Relaxed structures from a DFT study of one H atom on free-standing pristine monolayer 1H-WS2

They can include metastable forms, forms that only their symmetry keeps from distorting, and reference structures, such as a clean host or a free molecule. Many lattices were held, and may come from another functional. Learned potentials proposed many of the starting structures, and made any amorphous part.

A sheet (1 H, 54 S and 27 W atoms, net moment 1 μB), relaxed in r2SCAN+rVV10:
82
Lattice="14.2861 8.2481 0 -14.2861 8.2481 0 0 0 17" pbc="T T F"
S -6.351 3.666 6.33
S -3.18 3.671 6.337
S -0.01 3.682 6.329
S 3.183 3.68 6.328
S 6.351 3.669 6.337
S -7.938 6.415 6.335
S -4.766 6.416 6.33
S -1.593 6.419 6.331
S 1.586 6.416 6.336
S 4.764 6.419 6.333
S 7.938 6.415 6.331
S 11.111 6.415 6.336
S -9.51 9.165 6.33
S -6.347 9.165 6.333
S -3.178 9.165 6.329
S -0.003 9.162 6.331
S 3.174 9.161 6.332
S 6.349 9.164 6.331
S 9.517 9.166 6.334
S 12.682 9.165 6.331
S -4.764 11.914 6.33
S -1.589 11.907 6.333
S 1.587 11.907 6.335
S 4.761 11.906 6.333
S -0.01 14.647 6.333
S 3.184 14.646 6.332
S 1.587 0.919 6.401
W -0.068 1.878 7.897
W 3.242 1.876 7.898
W -4.768 4.585 7.891
W -1.592 4.594 7.894
W 1.587 4.582 7.895
W 4.762 4.592 7.896
W 7.94 4.585 7.891
W -9.523 7.335 7.894
W -6.35 7.33 7.89
W -3.18 7.334 7.889
W -0.006 7.332 7.89
W 3.177 7.332 7.892
W 6.352 7.334 7.891
W 9.521 7.329 7.891
W 12.695 7.333 7.894
W -7.93 10.08 7.895
W -4.76 10.083 7.889
W -1.591 10.075 7.889
W 1.586 10.076 7.892
W 4.763 10.075 7.891
W 7.931 10.083 7.891
W 11.101 10.082 7.895
W -3.178 12.827 7.89
W -0.004 12.818 7.895
W 3.178 12.817 7.895
W 6.349 12.827 7.891
W 1.589 15.502 7.896
S 1.586 0.92 9.318
S -6.352 3.666 9.45
S -7.934 6.413 9.447
S -4.766 6.417 9.449
S 1.586 6.42 9.448
S 11.107 6.412 9.448
S -6.341 9.163 9.449
S -3.177 9.165 9.448
S -0.004 9.162 9.449
S 6.35 9.164 9.45
S 9.512 9.163 9.449
S -4.763 11.913 9.449
S -1.594 11.903 9.449
S 4.766 11.903 9.45
S -3.184 3.674 9.45
S -0.012 3.694 9.463
S 3.183 3.692 9.464
S 6.356 3.672 9.45
S -1.595 6.424 9.451
S 4.765 6.424 9.452
S 7.937 6.416 9.45
S -9.499 9.16 9.463
S 3.175 9.161 9.45
S 12.67 9.16 9.461
S 1.587 11.902 9.452
S -0.019 14.64 9.457
S 3.193 14.639 9.458
H 1.591 0.934 10.672

A sheet (1 H, 54 S and 27 W atoms, net moment 1 μB), relaxed in r2SCAN+rVV10:
82
Lattice="14.2861 8.2481 0 -14.2861 8.2481 0 0 0 17" pbc="T T F"
S 1.583 0.914 6.109
S -3.176 3.665 6.105
S -0.002 3.663 6.109
S 3.173 3.665 6.105
S 6.349 3.665 6.105
S -7.939 6.414 6.106
S -4.764 6.414 6.106
S -1.588 6.413 6.107
S 1.586 6.413 6.107
S 4.761 6.414 6.106
S 7.936 6.414 6.106
S 11.112 6.415 6.108
S -9.525 9.163 6.105
S -6.35 9.163 6.105
S -3.176 9.162 6.106
S -0.002 9.162 6.106
S 3.173 9.162 6.106
S 6.348 9.163 6.105
S 9.522 9.163 6.104
S 12.699 9.162 6.109
S -4.762 11.913 6.106
S -1.589 11.912 6.106
S 1.586 11.911 6.106
S 4.76 11.913 6.106
S 7.935 11.913 6.105
S -0.002 14.664 6.109
S 3.171 14.663 6.109
W -0.002 1.83 7.672
W 3.174 1.832 7.664
W -4.764 4.581 7.665
W -1.589 4.58 7.667
W 1.586 4.58 7.667
W 4.761 4.581 7.666
W 7.936 4.581 7.666
W -9.526 7.331 7.667
W -6.351 7.33 7.666
W -3.176 7.33 7.666
W -0.001 7.33 7.667
W 3.173 7.33 7.666
W 6.349 7.33 7.665
W 9.523 7.331 7.666
W 12.698 7.331 7.672
W -7.938 10.08 7.665
W -4.763 10.08 7.665
W -1.589 10.079 7.666
W 1.586 10.078 7.666
W 4.761 10.079 7.665
W 7.935 10.08 7.665
W 11.108 10.08 7.663
W -3.175 12.829 7.667
W -0.002 12.827 7.664
W 3.172 12.829 7.667
W 6.348 12.829 7.666
W 1.584 15.578 7.672
S 1.583 0.914 9.231
S -3.178 3.663 9.226
S -0.002 3.666 9.229
S 3.175 3.664 9.226
S 6.349 3.665 9.226
S -7.938 6.414 9.226
S -4.764 6.413 9.225
S -1.589 6.413 9.226
S 1.586 6.414 9.227
S 4.762 6.414 9.225
S 7.936 6.415 9.226
S 11.109 6.413 9.229
S -9.525 9.165 9.226
S -6.35 9.163 9.225
S -3.176 9.163 9.225
S -0.002 9.162 9.226
S 3.174 9.162 9.226
S 6.348 9.163 9.225
S 9.522 9.164 9.225
S 12.698 9.163 9.23
S -4.763 11.912 9.226
S -1.589 11.911 9.226
S 1.585 11.911 9.226
S 4.761 11.912 9.226
S 7.935 11.912 9.226
S -0.002 14.66 9.23
S 3.174 14.661 9.23
H 0.028 0.125 10.896

A sheet (1 H, 54 S and 27 W atoms, net moment 1 μB), relaxed in r2SCAN+rVV10:
82
Lattice="14.2861 8.2481 0 -14.2861 8.2481 0 0 0 17" pbc="T T F"
S -1.588 0.916 5.886
S 1.585 0.916 5.886
S -6.351 3.666 5.887
S -3.176 3.665 5.886
S -0.002 3.665 5.886
S 3.174 3.665 5.886
S 6.349 3.666 5.886
S -11.114 6.415 5.886
S -7.938 6.414 5.886
S -4.763 6.414 5.887
S -1.588 6.415 5.886
S 1.586 6.415 5.886
S 4.761 6.415 5.886
S 7.937 6.415 5.886
S 11.111 6.415 5.886
S -9.526 9.165 5.886
S -6.35 9.164 5.886
S -3.175 9.163 5.886
S -0.001 9.163 5.886
S 3.173 9.164 5.886
S 6.348 9.164 5.886
S 9.524 9.165 5.886
S -4.762 11.913 5.886
S -1.588 11.913 5.885
S 1.585 11.913 5.886
S 4.761 11.914 5.886
S -0.002 14.663 5.886
W -3.175 1.833 7.446
W -0.002 1.833 7.447
W 3.172 1.833 7.447
W -4.763 4.581 7.447
W -1.589 4.581 7.446
W 1.586 4.582 7.446
W 4.761 4.582 7.446
W 7.936 4.582 7.446
W -9.525 7.331 7.446
W -6.35 7.331 7.446
W -3.176 7.331 7.446
W -0.001 7.331 7.447
W 3.173 7.331 7.446
W 6.349 7.331 7.446
W 9.524 7.331 7.446
W 12.698 7.331 7.446
W -7.938 10.081 7.446
W -4.763 10.08 7.446
W -1.588 10.08 7.446
W 1.585 10.08 7.446
W 4.761 10.081 7.446
W 7.936 10.081 7.446
W -3.175 12.83 7.445
W -0.002 12.83 7.446
W 3.174 12.83 7.446
W 6.348 12.83 7.447
W 1.585 15.579 7.446
S -1.587 0.916 9.007
S 1.583 0.916 9.007
S -6.35 3.665 9.007
S -3.176 3.665 9.007
S -0.001 3.664 9.006
S 3.173 3.666 9.007
S 6.349 3.666 9.006
S -7.938 6.415 9.007
S -4.763 6.415 9.007
S -1.588 6.415 9.007
S 1.586 6.415 9.007
S 4.761 6.415 9.006
S 7.936 6.415 9.006
S 11.111 6.415 9.006
S -9.526 9.164 9.006
S -6.35 9.164 9.006
S -3.175 9.164 9.006
S -0.001 9.164 9.006
S 3.173 9.164 9.006
S 6.348 9.164 9.006
S 9.524 9.164 9.006
S -4.762 11.913 9.006
S -1.588 11.913 9.005
S 1.586 11.913 9.006
S 4.76 11.913 9.007
S -0.002 14.663 9.007
S 3.173 14.662 9.006
H -0.001 1.873 11.115

A sheet (1 H, 54 S and 27 W atoms, net moment 1 μB), relaxed in r2SCAN+rVV10:
82
Lattice="14.2861 8.2481 0 -14.2861 8.2481 0 0 0 17" pbc="T T F"
S -1.561 0.928 6.742
S 0.005 3.639 6.748
S 3.168 3.638 6.748
S -3.171 3.653 6.714
S -7.941 6.416 6.704
S -4.768 6.406 6.701
S -1.589 6.403 6.703
S 1.586 6.39 6.713
S 4.763 6.402 6.702
S 7.94 6.406 6.7
S 11.115 6.417 6.703
S -0.005 9.146 6.688
S 3.177 9.146 6.688
S -9.551 9.176 6.742
S -6.364 9.16 6.708
S -3.185 9.153 6.693
S 6.358 9.153 6.692
S 9.538 9.159 6.708
S -7.942 11.901 6.713
S -4.768 11.906 6.697
S -1.6 11.895 6.681
S 1.587 11.894 6.676
S 4.773 11.895 6.681
S 7.942 11.906 6.697
S -0.033 14.635 6.658
S 3.207 14.635 6.658
S 1.586 0.926 6.795
W -1.592 10.069 8.247
W 1.587 10.067 8.241
W 4.765 10.069 8.247
W -0.008 12.809 8.233
W 3.181 12.809 8.233
W 1.587 15.498 8.169
W -4.765 4.575 8.264
W -1.597 4.585 8.277
W 1.587 4.58 8.298
W 4.77 4.584 8.277
W -9.532 7.325 8.268
W -6.351 7.323 8.264
W -3.18 7.325 8.258
W -0.003 7.325 8.261
W 3.175 7.325 8.26
W 6.353 7.325 8.258
W 9.525 7.323 8.263
W -7.94 10.075 8.284
W -4.766 10.074 8.258
W 7.939 10.074 8.258
W 11.114 10.075 8.284
W -6.348 12.823 8.263
W -3.175 12.82 8.251
W 6.348 12.819 8.252
W -1.58 15.574 8.267
W -0.006 1.838 8.352
W 3.179 1.837 8.352
S -3.187 3.666 9.836
S -7.94 6.4 9.818
S -4.765 6.409 9.822
S -1.596 6.426 9.825
S 1.587 6.43 9.833
S 4.768 6.425 9.824
S 7.938 6.409 9.822
S -6.342 9.154 9.827
S -3.176 9.16 9.815
S 0 9.163 9.81
S 3.174 9.163 9.81
S 6.349 9.16 9.814
S 9.515 9.154 9.827
S -7.926 11.914 9.835
S -4.757 11.907 9.818
S -1.586 11.901 9.806
S 1.587 11.9 9.792
S 4.759 11.901 9.806
S 7.93 11.906 9.818
S -3.173 14.649 9.817
S 0.01 14.642 9.795
S 3.163 14.642 9.796
S -0.031 3.715 9.865
S 3.205 3.715 9.865
S -9.502 9.141 9.861
S 12.676 9.141 9.862
S 1.587 1.281 10.183
H -12.7 8.183 10.342

A sheet (1 H, 54 S and 27 W atoms, net moment 1 μB), relaxed in r2SCAN+rVV10:
82
Lattice="14.2861 8.2481 0 -14.2861 8.2481 0 0 0 17" pbc="T T F"
S -6.352 3.666 6.94
S -3.176 3.671 6.939
S 0 3.711 6.909
S 3.176 3.677 6.941
S 6.349 3.667 6.94
S -7.94 6.415 6.94
S -4.766 6.415 6.937
S -1.592 6.422 6.939
S 1.591 6.424 6.941
S 4.764 6.418 6.941
S 7.936 6.416 6.941
S -12.68 9.173 6.935
S -9.525 9.168 6.941
S -6.353 9.163 6.937
S -3.181 9.162 6.935
S 0 9.162 6.938
S 3.18 9.163 6.939
S 6.35 9.165 6.94
S 9.525 9.166 6.941
S 12.688 9.169 6.94
S -4.765 11.911 6.938
S -1.597 11.898 6.937
S 1.593 11.899 6.939
S 4.762 11.912 6.94
S 0.001 14.609 6.919
S -3.187 14.653 6.925
S 3.177 14.659 6.932
H -0.013 0.033 8.5
W -3.183 1.843 8.499
W 3.184 1.847 8.5
W 0.011 1.94 8.5
W -4.764 4.584 8.498
W -1.584 4.591 8.499
W 1.583 4.593 8.5
W 4.763 4.586 8.5
W 7.937 4.582 8.498
W -9.531 7.329 8.499
W -6.352 7.332 8.497
W -3.18 7.335 8.497
W -0.001 7.334 8.499
W 3.178 7.336 8.501
W 6.35 7.333 8.5
W 9.528 7.329 8.499
W -7.935 10.082 8.498
W -4.766 10.078 8.497
W -1.594 10.072 8.497
W 1.591 10.072 8.499
W 4.763 10.08 8.5
W 7.936 10.082 8.499
W -3.18 12.83 8.497
W -0.003 12.8 8.498
W 3.176 12.832 8.499
W 6.347 12.83 8.499
W -1.605 15.513 8.499
W 1.591 15.533 8.499
S -6.351 3.667 10.058
S -3.176 3.672 10.058
S -0.001 3.711 10.09
S 3.176 3.676 10.06
S 6.35 3.666 10.058
S -7.939 6.415 10.056
S -4.766 6.416 10.057
S -1.593 6.423 10.057
S 1.59 6.424 10.06
S 4.764 6.418 10.061
S 7.937 6.415 10.057
S -12.68 9.172 10.065
S -9.524 9.167 10.057
S -6.352 9.163 10.057
S -3.181 9.162 10.058
S -0.001 9.162 10.058
S 3.179 9.164 10.062
S 6.351 9.165 10.06
S 9.525 9.166 10.058
S 12.688 9.168 10.059
S -4.764 11.91 10.057
S -1.597 11.897 10.057
S 1.593 11.899 10.058
S 4.762 11.913 10.059
S 0 14.608 10.078
S -3.187 14.652 10.072
S 3.177 14.659 10.066

A sheet (1 H, 54 S and 27 W atoms, net moment 1 μB), relaxed in r2SCAN+rVV10:
82
Lattice="14.2861 8.2481 0 -14.2861 8.2481 0 0 0 17" pbc="T T F"
S -1.576 0.922 6.417
S 1.577 0.912 6.438
S -6.348 3.672 6.393
S -3.169 3.668 6.401
S 0.001 3.652 6.416
S 3.18 3.691 6.359
S 6.359 3.673 6.373
S -11.124 6.425 6.416
S -7.94 6.419 6.393
S -4.757 6.415 6.391
S -1.582 6.41 6.398
S 1.587 6.413 6.394
S 4.767 6.429 6.378
S 7.943 6.424 6.383
S 11.119 6.422 6.396
S -9.501 9.159 6.359
S -6.336 9.164 6.378
S -3.167 9.163 6.389
S 0.006 9.164 6.393
S 3.176 9.17 6.391
S 6.35 9.175 6.389
S 9.527 9.171 6.394
S -4.753 11.917 6.383
S -1.582 11.915 6.394
S 1.591 11.92 6.401
S 4.759 11.923 6.398
S 0.009 14.672 6.417
W 3.215 1.858 7.888
W 4.769 4.593 7.931
W 7.942 4.587 7.938
W -6.346 7.337 7.946
W 3.18 7.334 7.947
W 6.352 7.337 7.944
W -7.926 10.084 7.931
W -4.757 10.083 7.944
W -3.18 1.837 7.962
W -0.005 1.828 8.002
W -7.935 4.587 7.955
W -4.761 4.586 7.956
W -1.584 4.583 7.966
W 1.595 4.577 7.955
W -9.526 7.343 7.955
W -3.171 7.332 7.952
W 0.004 7.332 7.955
W 9.525 7.335 7.951
W 12.696 7.331 7.969
W -1.584 10.08 7.952
W 1.591 10.082 7.956
W 4.763 10.086 7.952
W 7.936 10.087 7.952
W -3.173 12.832 7.951
W 0 12.825 7.961
W 3.176 12.835 7.966
W 1.579 15.58 8.002
S -6.349 3.671 9.515
S -3.179 3.671 9.523
S 0.007 3.684 9.533
S 3.191 3.657 9.492
S 6.354 3.67 9.491
S -11.093 6.414 9.533
S -7.933 6.426 9.51
S -4.762 6.422 9.511
S -1.585 6.422 9.518
S 1.597 6.415 9.51
S 4.768 6.416 9.502
S 7.935 6.415 9.504
S 11.102 6.412 9.519
S -9.525 9.186 9.491
S -6.347 9.171 9.502
S -3.175 9.166 9.509
S 0.003 9.164 9.515
S 3.179 9.163 9.512
S 6.35 9.166 9.509
S 9.516 9.166 9.516
S 12.672 9.163 9.533
S -4.764 11.915 9.504
S -1.592 11.908 9.515
S 1.589 11.909 9.523
S 4.768 11.915 9.517
S -0.016 14.642 9.533
S 1.493 0.864 9.671
H 0.602 0.35 10.641
